Cu3MgScS4 [P-43m] / HSE06 / calculated band gap 2.87 eV
Hg₃Te₂S [Imm2] / HSEsol / calculated band gap 0.00 eV
TlTbTe4 [P4/nbm] / HSE06 (remark: 4f levels left out) / calculated band gap 0.52 eV
orthorhombic bismuth metasilicate [Cmc2₁] / HSE06 / calculated band gap 4.02 eV
PaSe2Cl [Pm] / optB86b-vdW / calculated band gap 0.38 eV
Sr₃GeO₅ [I4cm] / DD-r2SCANH with spin-orbit coupling / calculated band gap 5.93 eV
Mn₄LiN₄ [I4/m] / r2SCAN / calculated band gap 0.00 eV
LaKO₂ [R3̄m] / HSE06 / calculated band gap 5.22 eV
CdNaCsO₂ [C2/m] / DD-r2SCANH with spin-orbit coupling / calculated band gap 3.61 eV
CsRbPtP2 [Cmcm] / HSE06 / calculated band gap 1.59 eV
CaTm2Se4 [P2/m] / r2SCAN+rVV10 (remark: 4f levels left out) / calculated band gap 1.48 eV
NaMn2AsTe [P4mm] / HSE06 / calculated band gap 1.53 eV